Q: What does r²SCAN give for an O atom (of a hydroxyl; neighbours Ga at 1.89 Å (which has 5 O), In at 2.09 Å (5 O); H at 1.013 Å; 1.01 Å from the defect) at an O vacancy holding two H (charge +2; as one H on metal and a hydroxyl; the missing O was bonded to 2 In and 1 Zn; nearest metals In at 2.0 Å, In at 2.3 Å, Zn at 2.7 Å, Ga at 3.4 Å and Ga at 3.6 Å) in amorphous InGaZnO$_4$ (remark: such values missed their lab check; a learned potential made the glass; the structure isn't a minimum in HSE06; the sign means little, as η is near 1)?
A: The quadrupole coupling C_Q of ¹⁷O is 3.77 MHz and the field-gradient asymmetry η is 0.91.